Calculated properties

According to PBEsol on HSE06 geometries, the S_Ge-Si_Ge associate in Ge (at the measured lattice, charge +1, spin 1/2, about Cs symmetry, nucleus: Ge with 4 Ge at 2.44 to 2.45 Å, 6.09 Å from the atom with the most spin, mean of 2 alike) has a net spin on the atom (in its Voronoi cell) of 0.018 electrons.

According to r2SCAN on HSE06 geometries, the point defect Ta_Si in 4H-SiC (4H polytype, charge 0, spin 1/2, on the quasi-cubic site of Si, about C1 symmetry, nucleus: Si with 4 C at 1.86 to 1.91 Å, 3.04 Å from the atom with the most spin) (remark: not fully relaxed) has a net spin on the atom (in its Voronoi cell) of 0.019 electrons.

According to hybrid DFT (HSE06), the point defect Lu_Hf in orthorhombic HfO2 (No. 29) (charge 0, spin 1/2, about C1 symmetry, nucleus: Hf with 7 O at 2.03 to 2.24 Å, 2.24 Å from the atom with the most spin) (remark: a lower, rearranged state exists; the defect's images may have set the spin's place; the electron may be partly the host's own) has a net spin on the atom (in its Voronoi cell) of -0.004 electrons and a net d spin on the atom (in its PAW sphere) of -0.004 electrons.

At the r2SCAN on HSE06 geometries level, the Sn_Ge-V_Si associate in zincblende SiGe (an ordered alloy, charge +1, spin 1/2, about Cs symmetry, nucleus: Si with 4 Ge at 2.40 Å, 6.09 Å from the atom with the most spin, mean of 2 alike) (remark: sensitive to the k-mesh) shows a net spin on the atom (in its Voronoi cell) of 0.014 electrons.

At the DD-PBE0 on HSE06 geometries level, Bi on Si's site in beta-Si3N4 (P63/m) (charge 0, spin 1/2, about Cs symmetry, nucleus: Si with 4 N at 1.69 to 1.76 Å, 1.69 Å from the atom with the most spin, mean of 2 alike) (remark: this charge is never the stable one) shows a net spin on the atom (in its Voronoi cell) of 0.003 electrons.

At the hybrid DFT (HSE06) level, the point defect Fe_Ge in tetragonal GeO2 (charge +1, spin 3/2, about D2h symmetry, nucleus: Ge with 6 O at 1.87 to 1.97 Å, 3.47 Å from the atom with the most spin, mean of 4 alike) shows a net spin on the atom (in its Voronoi cell) of 0.001 electrons, a net s spin on the atom (in its PAW sphere) of 0.001 electrons and a net p spin on the atom (in its PAW sphere) of 0.001 electrons.

According to hybrid DFT (HSE06), the Fe_Ga-Sc_Ga associate in GaN (charge 0, spin 5/2, about C1 symmetry, nucleus: Ga with 4 N at 1.94 to 1.95 Å, 3.21 Å from the atom with the most spin) has a net spin on the atom (in its Voronoi cell) of 0.009 electrons, a net s spin on the atom (in its PAW sphere) of 0.002 electrons, a net p spin on the atom (in its PAW sphere) of 0.005 electrons and a net d spin on the atom (in its PAW sphere) of 0.003 electrons.

At the hybrid DFT (HSE06) level, the point defect Ge_La in A-type La2O3 (charge -2, spin 1/2, about C1 symmetry, nucleus: La with 7 O at 2.33 to 3.15 Å, 3.71 Å from the atom with the most spin) (remark: this charge is never the stable one) shows a net spin on the atom (in its Voronoi cell) of 0.036 electrons, a net p spin on the atom (in its PAW sphere) of 0.002 electrons, a net d spin on the atom (in its PAW sphere) of 0.008 electrons and a net f spin on the atom (in its PAW sphere) of 0.004 electrons.

According to DD-PBE0 on HSE06 geometries, the F_O-V_Hf associate in tetragonal HfSiO4 (No. 141) (charge 0, spin 1/2, about C1 symmetry, nucleus: Si with 4 O at 1.60 to 1.69 Å, 1.69 Å from the atom with the most spin) (remark: this charge is never the stable one) has a net spin on the atom (in its Voronoi cell) of -0.004 electrons.

According to r2SCAN on HSE06 geometries, the Cl_O-Sr_Zr associate in monoclinic ZrO2 (charge -2, spin 1/2, on the O site with 3 Zr at a mean 2.09 Å, about C1 symmetry, nucleus: Zr with 7 O at 2.06 to 2.30 Å, 3.09 Å from the atom with the most spin) has a net spin on the atom (in its Voronoi cell) of 0.189 electrons.

According to PBEsol on HSE06 geometries, the Ga_Al-Y_Al associate in alpha-Al2O3 (No. 167) (charge -1, spin 1/2, about C1 symmetry, nucleus: Ga with 4 O at 1.88 to 2.23 Å, part of the defect and with the most spin) (remark: this charge is never the stable one) has a net spin on the atom (in its Voronoi cell) of 0.368 electrons.

According to hybrid DFT (HSE06), the Hf_Al-Si_Al associate in AlN (charge +1, spin 1/2, about C1 symmetry, nucleus: Hf with 5 N at 2.02 to 2.76 Å, part of the defect and with the most spin) (remark: sensitive to the k-mesh) has a net spin on the atom (in its Voronoi cell) of 0.489 electrons, a net s spin on the atom (in its PAW sphere) of 0.004 electrons, a net p spin on the atom (in its PAW sphere) of 0.003 electrons and a net d spin on the atom (in its PAW sphere) of 0.403 electrons.

According to r2SCAN on HSE06 geometries, the Si_Hf-Si_Hf associate in HfZrO4 (No. 7) (polar orthorhombic phase, Hf and Zr in alternate (001) planes, charge -1, spin 1/2, about C1 symmetry, nucleus: Hf with 7 O at 2.10 to 2.24 Å, 3.68 Å from the atom with the most spin) (remark: this charge is never the stable one) has a net spin on the atom (in its Voronoi cell) of 0.010 electrons.

According to r2SCAN on HSE06 geometries, the S_Si-Te_Si associate in Si (charge +1, spin 1/2, about Cs symmetry, nucleus: Si with 4 Si at 2.35 to 2.36 Å, 3.87 Å from the atom with the most spin) (remark: probably depends on the cell's size; sensitive to the k-mesh) has a net spin on the atom (in its Voronoi cell) of 0.009 electrons.

At the PBEsol on HSE06 geometries level, the Al_Sn-Al_Sn associate in cassiterite (SnO2) (charge -1, spin 1/2, about Cs symmetry, nucleus: Sn with 6 O at 2.06 to 2.09 Å, 4.67 Å from the atom with the most spin) shows a net spin on the atom (in its Voronoi cell) of -0.001 electrons.